Compound	Symmetry	Case	Theory	Remark	Result
wurtzite AlN	P63mc	Ca on Al's site next to Zn on Al's site, charge 0, spin 1, about C1 symmetry, nucleus: Ca with 5 N at 2.17 to 2.82 Å, part of the defect, 2.23 Å from the atom with the most spin	HSE06	-	⁴³Ca nuclear quadrupole coupling constant -3.44 MHz; EFG asymmetry parameter η 0.49; net spin within the atom's Voronoi cell 0.086 electrons; s-orbital spin population in the atom's PAW sphere 0.012 electrons; integrated p spin density inside the atomic PAW sphere 0.020 electrons; integrated d spin density inside the atomic PAW sphere 0.059 electrons
wurtzite GaN	P63mc	Ca on Ga's site next to P on N's site, charge 0, spin 1/2, about C3v symmetry, nucleus: Ca with 4 N at 2.18 to 2.58 Å and 1 P at 2.61 Å, part of the defect, 2.61 Å from the atom with the most spin	PBEsol on HSE06 geometries	-	⁴³Ca nuclear quadrupole coupling constant -6.60 MHz; net spin within the atom's Voronoi cell 0.075 electrons
alpha-aluminium oxide	-	complex of Ca replacing Al and Ca replacing Al, charge -1, spin 1/2, about C1 symmetry, nucleus: Ca with 6 O at 2.08 to 2.34 Å, part of the defect, 2.12 Å from the atom with the most spin	r2SCAN on HSE06 geometries	-	⁴³Ca nuclear quadrupole coupling constant -4.90 MHz; net spin within the atom's Voronoi cell 0.017 electrons
m-zirconium oxide	-	complex of Ca replacing Zr and Si replacing Zr, charge -1, spin 1/2, about C1 symmetry, nucleus: Ca with 7 O at 2.19 to 2.61 Å, part of the defect, 4.69 Å from the atom with the most spin	PBEsol on HSE06 geometries	this charge is never the stable one	⁴³Ca nuclear quadrupole coupling constant -5.04 MHz; net spin within the atom's Voronoi cell 0.007 electrons